DFT results

wurtzite GaP, (0001)-plane biaxial strain: -1.5%, cell clamped out of plane; RPBE (remark: doubtful); electron effective mass 0.34 m_e [experiment: GaP (F-43m): electron mass 0.25 m_e (n-type, cyclotron mass, B along [100], pulsed-field cyclotron resonance)]